Calculated properties

compound; system; method; remark; ⁷¹Ga quadrupolar coupling constant C_Q [MHz]; ηQ
amorphous InGaZnO4 quenched at 3 K/ps; "Ga atom (bonded to 4 O; 3.85 Å from the defect) at an O vacancy (charge +2; the missing O was bonded to 1 In, 1 Ga and 2 Zn; nearest metals Zn at 2.1 Å, In at 2.2 Å, Zn at 2.3 Å, Ga at 2.6 Å and Ga at 3.6 Å)"; r2SCAN; "such values missed their lab check; a learned potential made the glass; includes a lasting rearrangement of the glass"; -10.6; 0.54